{"compound": "interstitial hydrogen in amorphous indium zinc oxide (In:Zn = 1:2)", "system": "mean for O sites in In1Zn3 coordination", "method": "r2SCAN", "remark": "a learned potential made the glass; not checked against measurements", "energy relative to the mean O site, charge state +1 [eV]": -0.02}
{"compound": "W (tungsten)", "space_group": "Im-3m, cubic", "system": "N_i migration", "method": "PBEsol + harmonic transition-state theory on rescaled r²SCAN geometries and vibrations", "remark": "the same calculation in r2SCAN missed its lab check on diffusivities", "common logarithm of the diffusion constant in m² s⁻¹ at 100 °C": -17.4, "common logarithm of the diffusion constant in m² s⁻¹ at 400 °C": -12.7, "common logarithm of the diffusion constant in m² s⁻¹ at 800 °C": -10.5, "diffusion Ea (local Arrhenius slope, 400 °C) [eV]": 0.78, "log₁₀ of the diffusivity prefactor in m²/s at 400 °C": -6.9}